* bare Mo(110) surface, one impact of a neutral 25 eV Xe atom, at normal incidence, aiming point 0.1 Å from the highest Mo atom, line of incidence 0.10 Å from surface Mo and 1.47 Å from Mo at a depth of 2.1 Å, substrate at 0 K, when the force on the projectile peaks: r²SCAN (remark: not checked against measurements; one trajectory, not a mean) E_pot relative to the resting slab plus the isolated projectile 12.04 eV
* a Si vacancy near the interface of SiO2 on Si(111), 4.0 Å into the Si from interface 1, at a site bonded to 4 Si: TASK (remark: one site in one model; a nearby site is lower; a lower state of another sort isn't counted; the same calculation in HSE06 missed its lab check) spacing of the (q/q−1) and (q+1/q) charge transition levels, U_eff = ε(q/q−1) − ε(q+1/q), at q = +1 0.17 eV, spacing of the (q/q−1) and (q+1/q) charge transition levels, U_eff = ε(q/q−1) − ε(q+1/q), at q = 0 1.02 eV, spacing of the (q/q−1) and (q+1/q) charge transition levels, U_eff = ε(q/q−1) − ε(q+1/q), at q = -1 0.24 eV
* HfO2/SiO2 gate stack on Si(001), O atom (bonded to 3 Hf at 1.97 to 2.08 Å; 3.0 Å from the defect's centre; 0.6 Å into the amorphous HfO2 from the SiO2/HfO2 interface nearest the channel's upper face) at an O vacancy (charge +2; 1.6 Å into the amorphous HfO2 from the SiO2/HfO2 interface nearest the channel's upper face) in a stack: HSE06 ΔSCF (remark: atoms' shifts narrowly missed their lab check; one small model of the interface; includes a wider rearrangement of the stack; atoms move off their sites; the defect has rebonded away from its first site; a final state kept from drawing electrons into an empty level; includes this model's interface dipole; not converged with the cell's size) O 1s binding energy shift with respect to the average peak position within the amorphous SiO2 on top of the channel without the defect -0.76 eV
* polar Pca2₁ phase of Hf0.75Zr0.25O2 with 12.5 cat.% La and compensating vacancies on 3.12% of O sites, unstressed, one Hf21Zr7La4O62 SQS, uniform polarization inversion, SA-type oxygen displacement across the cation planes, Pbcm structure on the path: r²SCAN (remark: not checked against measurements; includes an atom's hop to another site) energy barrier for polarization reversal 167.0 meV per formula unit, energy difference between the reversed and initial states at fixed dopant positions 28.3 meV per formula unit, Ps along c (ΔP/2) 69.2 μC cm⁻²
* a-HfO2 with OH coverage of 6.7 nm⁻², surface Hf atom (bonded to 6 O, and to F of the adsorbate; 3.3 Å below the adsorbate-free surface's top heavy atom) beside intact adsorbed CH3F, surface coverage 0.84 nm⁻²: HSE06 ΔSCF on r2SCAN+rVV10 geometries (remark: its lab check passed, but had no case like this; one small patch, and a learned potential made the glass; its calibration, in a metal, may not carry over; less sure for a transition metal in a compound) Hf 4f7/2 core ionization energy (relative to the vacuum level of the surface with no adsorbate, calibrated using one experimental peak) 20.84 eV
* C-type yttrium oxide, substitutional Co impurity at the Y site, charge -2, spin 1, on the Y site with 6 O at a mean 2.28 Å, about C1 symmetry, nucleus: Y with 6 O at 2.21 to 2.36 Å, 3.26 Å from the atom with the most spin: r2SCAN on HSE06 geometries (remark: hardly checked against measurements for such a metal; the isotropic part lacks core polarization) ⁸⁹Y Fermi contact coupling a_iso 1.94 MHz, ⁸⁹Y uniaxial hyperfine constant (A∥ − a_iso)/2 0.36 MHz
* Ge•(Si₂Ge) dangling bond near the relaxed Si0.75Ge0.25(001)/SiO2 boundary, 0.9 Å into the Si0.75Ge0.25 from interface 1, total charge 0, reaction: Ge-H → bare Ge + H in a nearby bond: HISS (remark: one path at one site in one model; more than one step, with one saddle converged; the products have a lower arrangement; the same calculation in HSE06 missed its lab check) energy of the transition state relative to the final state 0.33 eV
* In-Ga-Zn oxide (amorphous, 4:2:3 metal atomic ratio), O atom (bonded to 2 In and 1 Ga; 3.60 Å from the defect) at an O vacancy with one H 3.7 Å away (charge -1; as H on metal; the missing O was bonded to 1 In, 1 Ga and 2 Zn; the metals nearest to the vacant site are Zn at 1.6 Å, In at 2.0 Å, In at 2.2 Å, Zn at 2.3 Å and Ga at 3.0 Å): HSE06 on r2SCAN geometries (remark: such values missed their lab check; a learned potential made the glass; it may ionize in a larger cell; metals trap two of the electrons, and in HSE06 such forms are almost never as stable as charge +1; the sign means little, as η is near 1) ¹⁷O quadrupolar coupling constant C_Q 5.29 MHz
* V-doped InGaZnO4 (R3m, 11.1% of Ga sites substituted, 1.4×10²¹ cm⁻³), crystal with separate Ga and Zn layers, neutral dopants in a periodic supercell, undoped r2SCAN lattice parameters, Cs site symmetry, without SOC: TASK on r2SCAN geometries (remark: not checked against measurements; another form is close in energy, and other methods may prefer it) Ω_cell × rms electron–dopant matrix element Mkk′ for k and k′ 0.73 Å⁻¹ apart at 1.51 eV from the band edge 62 eV Å³
* reactant complex of the gas-phase insertion WH2Cp2 + SiF2 → WH(SiHF2)Cp2, spin singlet: ωB97M-V//ωB97X-D3(BJ) (remark: not checked against measurements) enthalpy at 298 K with respect to the infinitely separated reactants -47.7 kJ mol⁻¹
* O3* → O2* + O* on Cp-precovered Rh(211) (1.7 Cp/nm²), A = 1.78 nm²: harmonic transition-state theory on rev-vdW-DF2 (remark: this method missed its lab check on clean surfaces' barriers; the search may have missed a lower arrangement of the layer; no saddle was found on the path) log10 of the reactive sticking coefficient at 300 °C, neglecting site blocking by the layer 0.0
* Ni(CO)4 adsorbed on Ni-terminated δ-Ni2Si(100) (axes b < a < c) precovered with 13.4 Si per nm², 1.05 nm² cell: rev-vdW-DF2 (remark: the surface itself rearranges) minimum adsorbate–surface Ni–Si distance 2.45 Å, minimum adsorbate–surface C–Si distance 1.86 Å, minimum adsorbate–surface O–Si distance 1.69 Å, maximum Ni-C bond length within the adsorbate 2.07 Å, maximum C-O bond length within the adsorbate 1.41 Å
* the reaction CHCHCHCHCHCCHCH* → CHCHCCHCH* + CHCHCH* on Al/Cu-terminated η2-CuAl(001) (axes b < c < a): RPBE//rev-vdW-DF2 (remark: the surface itself rearranges) forward barrier Ea,fwd, referenced to the adsorbed reactant 1.09 eV
* product-side complex on the gas-phase ligand-exchange pathway from NbCl5 + In(CH3)3 to Nb(CH3)Cl4 + In(CH3)2Cl, spin singlet: ωB97X-D3(BJ) scissile Nb–Cl bond distance 2.55 Å, Mayer bond index of the Nb-Cl bond that the reaction cleaves 0.68, scissile In–C bond distance 3.85 Å, Mayer bond index of the In-C bond that the reaction cleaves 0.00, Nb-C internuclear distance for the bond formed in going from reactants to products 2.15 Å, Nb-C MBO (bond formed on reaction) 1.13
* Sn [I41/amd], white-tin-type structure, in tension along [110], other stresses relaxed: r²SCAN lateral strain normal to both the tensile axis and [001] at 1% elongation -0.3 %, lateral strain normal to both the tensile axis and [001] at 2.5% elongation -0.7 %, lateral strain normal to both the tensile axis and [001] at 5% elongation -1.3 %, lateral strain normal to both the tensile axis and [001] at 7.5% elongation -2.1 %, lateral strain normal to both the tensile axis and [001] at 10% elongation -3.0 %, lateral strain normal to both the tensile axis and [001] at 12.5% elongation -4.3 %
* Si–C bond-breaking reaction of Si(OH)3-CH2SiH3 (a cluster modeling SiC or SiCO) with HF2⁻ in water, 1 M etchant, 3 more waters treated explicitly, associative channel: ωB97M-V/C-PCM//B3LYP-D4 (remark: this method missed its lab check) complexation free energy at 25 °C (reactant complex minus separated reactants) 7.8 kJ mol⁻¹
* a-SiO2 surface at a coverage of 4.1 OH/nm², band of the Si-O stretch of O bonded to Mo and Si (the lower in wavenumber of 2 such; one mode per cell) at the reacting site before the step O-H* + (O)2MoCl3* → (O)3MoCl2* + HCl (earlier: MoCl5 binds at O-H and loses Cl as HCl, then the grafted group loses Cl as HCl to another O-H), simulation cell of 1.5 nm²: GGA-PBEsol (remark: such values missed their lab check in r2SCAN+rVV10; one small patch, and a learned potential made the glass; less sure, as it couples to atoms that were held) ν̃_harm 813 1/cm
* Cl-for-O substitution in amorphous Ga-Zn oxide with 2 Ga to every 1 Zn, originally four-coordinate O site, 1.94 Å to Ga, 1.97 Å to Zn, 1.98 Å to Zn, 2.13 Å to Ga: HSE (remark: a learned potential made the glass; not checked against measurements; one site in one model) energy of the oxygen vacancy filling reaction with half a molecule of Cl2 (defect charge 0 unfilled and +1 filled, Fermi level at the conduction band minimum, negative if favoured) -1.73 eV, energy of the oxygen vacancy filling reaction with half a molecule of Cl2 (defect charge +2 unfilled and +1 filled, Fermi level at the conduction band minimum, negative if favoured) -2.48 eV
* amorphous In-Ga-O with In:Ga = 2:1, O atom (bonded to 3 In and 1 Ga; 3.35 Å from the defect) at an O vacancy (charge +2; the missing O was bonded to 4 In; nearest metals In at 2.1 Å, In at 2.2 Å, In at 2.4 Å, In at 2.7 Å and In at 3.2 Å): r²SCAN (remark: not checked against measurements; a learned potential made the glass; without the cell's charged background, about 0.2 eV higher per unit of positive charge; with the core hole its sign may differ) initial-state O 1s core-level binding energy shift relative to the O average in the defect-free film 0.64 eV, initial-state ΔBE(O 1s) vs. the same atom without the defect 0.10 eV
* bare InAs(110), adsorbed product of the step HfCl4 → HfCl3* + Cl*, coverage 0.64 per nm²: r2SCAN on r2SCAN+rVV10 geometries (remark: the product may have lower forms) adsorption-induced vacuum level shift ΔE_vac (relative to the surface without adsorbate) 0.22 eV
* anatase (titanium dioxide), substitutional Y impurity at the Ti site neighboring a substitutional F impurity at the O site, charge +1, spin 1/2, about C2v symmetry, nucleus: F with 2 Ti at 2.16 to 2.18 Å and 1 Y at 2.22 Å, part of the defect, 4.55 Å from the atom with the most spin: PBEsol on HSE06 geometries (remark: a lower, rearranged state exists) Voronoi atomic spin population ρ -0.001 electrons
* reaction Co(iPr-amd)2* → Co(CH3CH(CH2)NC(CH3)NCH(CH3)CH3)(iPr-amd)* + H* on Co/Si-terminated CoSi(100) precovered with 5.1 Cl per nm², 1.56 nm² cell, iPr-amd: N,N'-diisopropylacetamidinate: harmonic transition-state theory on RPBE//rev-vdW-DF2 (remark: the surface itself rearranges; the layer rearranges into a higher form than its reference, and a lower one may exist; may be too fast, as any rise to the separated fragments isn't counted; may be bound too weakly, as this method favours another spin) log10 of the reactive sticking coefficient at 300 °C, neglecting site blocking by the layer -61.7
* In-Ga-Zn oxide (amorphous, 3:2:1 metal atomic ratio), In atom (bonded to 6 O; to 5 O without the defect; 3.43 Å from the defect) at interstitial H (charge -1; as H on metal; nearest metals Zn at 1.6 Å, In at 1.9 Å, In at 2.8 Å, Ga at 3.1 Å and In at 3.4 Å): LAK on r2SCAN geometries (remark: such values missed their lab check, which had only other elements; a learned potential made the glass; usually not the lowest form at this charge; includes a lasting rearrangement of the glass) ¹¹⁵In quadrupolar coupling constant C_Q -151 MHz
* nitrogen-containing GeO2 on the (001) surface of germanium, Ge dangling bond (backed by three Ge) (charge -1; 0.5 Å into the Ge from the interface; nearest its centre are Ge at 0.0 Å, Ge at 2.5 Å and Ge at 2.5 Å) in a stack: PBEsol on HSE06 geometries (remark: atoms' shifts narrowly missed their lab check; one small model of the interface) initial-state Ge 2p binding energy shift due to the defect, for a single atom 0.0 Å from the defect centre -0.69 eV, mean initial-state Ge 2p core-level shift (CLS) in binding energy due to the defect for 2 atoms at 2.5 Å from its centre -0.39 eV, initial-state Ge 2p binding energy shift due to the defect, for a single atom 2.6 Å from the defect centre -0.51 eV, initial-state O 1s binding energy shift due to the defect, for a single atom 2.9 Å from the defect centre -0.09 eV, initial-state Ge 2p binding energy shift due to the defect, for a single atom 3.5 Å from the defect centre -0.18 eV, initial-state O 1s binding energy shift due to the defect, for a single atom 3.6 Å from the defect centre -0.21 eV